an O vacancy near the interface of HfO2/SiO2 on Si(110), 2.9 Å into the amorphous HfO2 from interface 2, the first interface of SiO2 with HfO2, at a site bonded to 4 Hf by r2SCAN meta-GGA (remark: one site in one model; one charge is only metastable; the glass itself may hold the carrier; the defect moves or rebonds away from this site; a nearby site is lower; a lower state of another sort isn't counted; a lower structure may be missing; the same calculation in HSE06 missed its lab check) -> thermodynamic charge-state transition energy (+2/0) from the top of the silicon valence band 1.73 eV
regular Si-Si bond with added H near the interface of Si4O5N2 on Si(001), 1.0 Å from interface 1 on the Si side by HSE06 hybrid DFT (remark: one site in one model; one charge is only metastable; the defect moves or rebonds away from this site; this method missed its lab check) -> thermodynamic charge-state transition energy (0/-1) from the top of the silicon valence band 1.24 eV
a Si vacancy near the interface of SiO2 on Si(001) under 1.5% biaxial compression, 2.1 Å into the Si from interface 1, at a site bonded to 4 Si by HISS (remark: one site in one model; one charge is only metastable; the same calculation in HSE06 missed its lab check) -> thermodynamic charge-state transition energy (-1/-2) from the top of the silicon valence band 1.29 eV
a Si dangling bond (backed by two Si and one O) with P in place of the Si near the interface of HfO2 on Si(001), 0.5 Å into the Si from interface 1, the upper (001) face of Si against HfO2 by TASK (remark: one site in one model; the same calculation in HSE06 missed its lab check) -> thermodynamic charge-state transition energy (0/-2) from the top of the silicon valence band 0.66 eV
a Si dangling bond (backed by three Si) near the interface of Hf0.5Zr0.5O2/SiO2 on Si(001), 0.7 Å into the Si from interface 4, the lower (001) face of Si against SiO2 by HSE06 hybrid DFT (remark: one site in one model; one charge is only metastable; this method failed its lab check) -> thermodynamic charge-state transition energy (+1/0) from the top of the silicon valence band -0.08 eV, (+1/0) charge transition level below the CBM of Si 1.20 eV, (+1/0) charge transition level above the a-Hf0.5Zr0.5O2 VBM 3.21 eV, EC − Et (+1/0, a-Hf0.5Zr0.5O2) 2.10 eV, (+1/0) charge transition level above the a-SiO2 VBM 3.70 eV, EC − Et (+1/0, a-SiO2) 3.78 eV
vacant N site near the junction of Si2N2O with the (001) surface of Si, 3.2 Å from interface 2 in a-Si2N2O, coordinated by 3 Si by r2SCAN meta-GGA (remark: one site in one model; a metastable level in HSE06; the same calculation in HSE06 missed its lab check) -> thermodynamic charge-state transition energy (0/-1) from the top of the silicon valence band 0.61 eV
an N dangling bond (backed by two Si) near the interface of Si3N4 on Si(111), 0.8 Å into the amorphous Si3N4 from interface 1 by HSE06 hybrid DFT (remark: one site in one model; the glass itself may hold the carrier; this method missed its lab check) -> thermodynamic charge-state transition energy (0/-1) from the top of the silicon valence band 0.21 eV, (0/-1) charge transition level below the CBM of Si 0.92 eV, (0/-1) charge transition level above the a-Si3N4 VBM 1.70 eV, EC − Et (0/-1, a-Si3N4) 2.75 eV